Computed values

| formula | space group | case | theory | remark | defect formation energy [eV] |
|---|---|---|---|---|---|
| RbK3Au2P2 | Pm | neutral Rb-on-Au antisite, 32-atom cell, from the pure elements | r²SCAN | - | 2.17 |
| C7Hf3Nb3Ti | Cm, no. 8 | neutral carbon-site vacancy (site 5 of 7), pure-element reservoirs, 42-atom supercell | PET-OMAD-S (machine-learned potential) | - | 0.54 |
| Zr4AuN3 | P63/mmc | neutral Zr vacancy (6-fold site), 48-atom cell, from the pure elements | r2SCAN+SOC | doubtful: it includes the strain energy of another functional's geometry | 3.50 |
| Mg3CdZn3O7 | Cm | neutral O vacancy (site 1 of 7), 28-atom cell, from the pure elements | LDA | doubtful: it includes the strain energy of another functional's geometry | 4.43 |
| S6Sc5Y | C2/m, no. 12 | neutral yttrium antisite on the scandium site (site 2 of 3), pure-element reservoirs, 36-atom supercell | r2SCAN+rVV10 | - | -0.21 |
| Ga2AlN2As | Pm | neutral Al-on-Ga antisite (site 3 of 4), 24-atom cell, from the pure elements | mBEEF | doubtful: it includes the strain energy of another functional's geometry | -1.22 |
| Cd3Mg3S2Se4 | Cm, no. 8 | neutral sulfur antisite on the selenium site (site 2 of 4), pure-element reservoirs, 36-atom supercell | HSE | doubtful: it includes the strain energy of another functional's geometry | -0.13 |
| AlB3N4 | P-43m | neutral Al vacancy, 64-atom cell, from the pure elements | N12 | - | 5.93 |
| Ga2GeRh5 | Pbam, no. 55 | neutral germanium antisite on the gallium site, pure-element reservoirs, 32-atom supercell | GGA-PBEsol | - | 0.13 |
| Mg4Zn3 | P6/mmm, no. 191 | neutral magnesium-site vacancy (14-fold site), 42-atom supercell, Zn-rich conditions | GGA-PBEsol | doubtful | 0.83 |
| SnGe7Se7Te | Pmm2 | neutral Se vacancy (site 1 of 5), 32-atom cell, from the pure elements | PET-OMAD-S (machine-learned potential) | doubtful: the cell's symmetry or starting geometry may have kept it from a lower structure | 2.43 |
| Rh2Sn2Sr | P4/nmm, no. 129 | neutral strontium-site vacancy, pure-element reservoirs, 30-atom supercell | SOGGA | doubtful: it includes the strain energy of another functional's geometry | 3.76 |